an isolated pair of neutral Cd and Cs atoms, lowest electronic state found, positive if the Cs end is positive
functional: scalar-relativistic r2SCAN
dipole moment (3.75 Å apart): 1.41 D

P21/c ZrO₂ with 3.12% of the cations replaced by Gd and 3.12% by Ta, fully relaxed, single Zr₃₀GdTaO₆₄ SQS
functional: r2SCAN+rVV10
mean Bader charge of Gd: 2.20 e
mean Bader charge of Zr: 2.68 e
mean Bader charge of Ta: 3.03 e
mean Bader charge of O: -1.34 e

thermal ALD of CuAl2 on Al-terminated θ-CuAl2(001) from Cu(P(CH3)3)(acac), then AlI3, then H2, doses: 10 Pa for 2 s then 100 Pa for 10 s then 100 Pa for 10 s, with 5 s purges, acac: acetylacetonate
functional: a mean-field microkinetic model on optB88-vdW//rev-vdW-DF2 (worse than guessing on published processes)
remark: this model missed its lab check; the precursor already loosens a ligand as it lands; the model has no sink for the precursor's carbon, so any that stays limits growth; saturation is unsure, as dense layers rebuild the surface; no growth of CuAl2, with solid C favoured; that may be false, as this functional puts deposition too far uphill; not yet steady
net Al growth per cycle (200 °C): -0.056 atoms/nm²
net Cu growth per cycle (200 °C): -0.024 atoms/nm²

bare NiSi (010) substrate (Pnma axes, b < a, c), C atom (bonded to 3 F and C; one of 2 alike) of intact adsorbed hexafluoroacetylacetone (enol), 0.89 nm⁻² coverage
functional: RPBE ΔSCF on r2SCAN+rVV10 geometries
remark: not checked against measurements; the thin slab distorts; the surface is metastable, as it has a lower form
core-level C 1s binding-energy shift (relative to C bonded to 3 F and C in gaseous Hhfac, 1.32, 1.34, 1.35 and 1.54 Å from its heavy neighbours, after adding the adsorbate-free surface's work function): -2.20 eV

hydrogenated amorphous silicon carbonitride (SiCN:H) with 21% H (modelled as Si46N32C26H28), reaction Si-H + H2O → Si-OH + H2 of one molecule with one Si-H bond, lowest found in a search over such bonds
functional: PBE0-D3(BJ) on r2SCAN+rVV10 geometries
remark: barely checked against measurements; the glass is a bond-switching model; this glass's gap and easiest reactions may be those of defects; probably about 0.2 eV too low, to judge by coupled cluster on molecules
transition-state energy (relative to the free gas and the empty glass): 0.87 eV

OH-terminated amorphous HfO₂ (6.7 OH nm⁻²), reaction [C6H13S]* + Hf(NMe2)4 → NMe2* + [C6H13S]Hf(NMe2)3 (Hf(NMe2)4 = tetrakis(dimethylamido)hafnium) at a full inhibitor layer of hexanethiol (bound by HexSH + OH* → C6H13S* + H2O; 4.2 per nm²), less one molecule per cell,, cell footprint 1.19 nm², gas pressure set to 10 Pa
functional: transition-state theory on HSE06-D3(BJ)//r2SCAN+rVV10
remark: not checked against measurements; from a constrained structure, not a true saddle; one patch of a glass that a learned potential made; the constraint may raise the top; with estimated vibrations
Arrhenius activation energy of the reaction from the adsorbed state (250 °C): 1.12 eV
log10 of the rate constant of the reaction from the adsorbed state in s⁻¹ (250 °C): -1.2
log10 of the reaction probability per collision (250 °C): -13.6

rearranged form of amorphous SiO2 with F, one impact of a neutral 5 eV H atom, incident along the normal, on a line that passes 0.56 Å from F 1.4 Å below the top and 0.92 Å from Si 2.3 Å below the top, slab at 0 K, at the moment of the greatest force on the projectile
functional: RPBE on r2SCAN geometries
remark: not checked against measurements; one trajectory, not a mean; a learned potential made the glass
potential energy (relative to the slab at rest and the projectile far away): 3.78 eV

wz-Ga₀.₇₅Sc₀.₂₅N with a cation-site Al concentration of 25%, stress-free, Ga₂₄Sc₁₂Al₁₂N₄₈ SQS supercell, one configuration, monodomain
functional: r2SCAN
remark: not checked against measurements
elastic constant C11: 310 GPa
elastic constant C12: 141 GPa
elastic constant C13: 119 GPa
elastic constant C33: 265 GPa
elastic constant C44: 88 GPa